{"compound": "clean (0001) face of Al₂O₃ in the alpha phase", "system": "surface Al atom (bonded to 3 O, and to F of the adsorbate; 0.5 Å above the adsorbate-free surface's top heavy atom; one of 2 alike) beside reacted SiF2 (split into Si (on O) and 2 × F (on Al)), coverage 0.73 per nm²", "method": "r2SCAN ΔSCF on r2SCAN+rVV10 geometries", "remark": "its lab check passed, but had no case like this; its calibration, in a metal, may not carry over; other products may be lower", "Al 2p3/2 core-electron binding energy (CEBE) from the adsorbate-free substrate's vacuum level on a scale anchored to one measured line [eV]": 78.28}
{"compound": "clean (110) surface of RuAl", "system": "surface Al atom (bonded to 6 Ru and 3 Al, and to Cl of the adsorbate; level with the adsorbate-free surface's top heavy atom; one of 2 alike) beside reacted WCl5 (split into Cl3W (on Al and Ru) and 2 × Cl (on Al and Ru)), coverage 1.00 per nm²", "method": "RPBE ΔSCF on r2SCAN+rVV10 geometries", "remark": "its lab check passed, but had no case like this; its calibration, in a metal, may not carry over; other products may be lower", "BE(Al 2p3/2) relative to the Fermi edge with single-line experimental calibration [eV]": 72.32}